Calculations on a Mo atom (bonded to 6 C) of intact adsorbed Mo(CO)6 on hydroxylated monoclinic HfO$_{2}$(-111) slab carrying 2.3 terminal OH groups, 2.3 bridging OH groups and 2.3 H$_{2}$O molecules per square nanometer of surface (surface coverage 0.76 nm⁻²) with PBEsol ΔSCF on r²SCAN+rVV10 geometries (remark: not checked against measurements; less sure for a transition metal in a compound) yield a core-level Mo 3d5/2 binding-energy shift relative to Mo bonded to 6 C in gaseous hexacarbonylmolybdenum of -0.51 eV.

Calculations on a Mo atom (in C8H19MoN2S; bonded to 2 N and S, and to O of the surface) of the adsorbed product of the step O-Mo(NtBu)2(NMe2)* + H2S → O-Mo(NtBu)2(SH)* + HNMe2 (earlier: Mo(NtBu)2(NMe2)2 binds at O-H and loses NMe2 as HNMe2) on α-cristobalite SiO2(101) with 4.9 single silanols per nm² (coverage 0.61 per nm²) with PBEsol ΔSCF on r²SCAN+rVV10 geometries (remark: not checked against measurements; the product may have lower forms; less sure for a transition metal in a compound) yield a core-level Mo 3d5/2 binding-energy shift (relative to Mo bonded to 4 N in gaseous Mo(NtBu)2(NMe2)2) of 1.04 eV.

Calculations on a Mo atom (bonded to 6 C, and to Pd of the surface) of intact adsorbed Mo(CO)6 on clean Pd(111) surface (surface coverage 0.95 nm⁻²) with PBEsol ΔSCF on r²SCAN+rVV10 geometries (remark: not checked against measurements; at best metastable, as a reacted form is lower; less sure for a transition metal in a compound) yield a vacuum-referenced Mo 3d5/2 binding-energy shift from Mo bonded to 6 C in gas-phase molybdenum hexacarbonyl (using the adsorbate-free surface's work function) of -1.61 eV.

With r²SCAN ΔSCF on r²SCAN+rVV10 geometries, we obtain for a Mo atom (bonded to 2 O and 2 Cl, and to Ge of the surface) of intact adsorbed MoO2Cl2 on pristine Si$_{0.5}$Ge$_{0.5}$(100) with buckled dimers in a p(2×2) arrangement (surface coverage 0.82 nm⁻²) (remark: not checked against measurements; one random arrangement of the alloy; at best metastable, as a reacted form is lower; less sure, as electrons probably drifted into a level that the hole pulls down; less sure for a transition metal in a compound) a Mo 3d5/2 core-level shift relative to Mo bonded to 2 O and 2 Cl in gas-phase MoO$_{2}$Cl$_{2}$ of -4.16 eV and a Mo 3d5/2 final-state shift with respect to Mo bonded to 2 O and 2 Cl in the free MoO$_{2}$Cl$_{2}$ molecule of -3.74 eV.

With RPBE ΔSCF on r²SCAN+rVV10 geometries, we obtain for a Mo atom (in C5MoO5; bonded to 5 C, and to 3 Co of the surface) of the adsorbed product of the step Mo(CO)6 → Mo(CO)5* + CO* on clean Co(0001) surface (surface coverage 1.19 nm⁻²) (remark: not checked against measurements; the product may have lower forms; less sure for a transition metal in a compound) a vacuum-referenced Mo 3d5/2 binding-energy shift from Mo bonded to 6 C in gas-phase molybdenum hexacarbonyl (using the adsorbate-free surface's work function) of -2.26 eV.